Calculated properties

Within r2SCAN, tetragonal BePt5Ta (space group P4/mmm) is found to have a K_0 of 249 GPa. orthorhombic PtNiW (space group Imm2) was studied in r2SCAN, where its G equals 126 GPa and its E-modulus equals 331 GPa. Sr3LuInO6 (space group R-3c) was studied in r2SCAN, where its magnetic moment equals 0.0 Bohr magnetons per atom. Within r2SCAN, rhombohedral Zr4O (space group R-3) is found to have a K_0 of 127 GPa.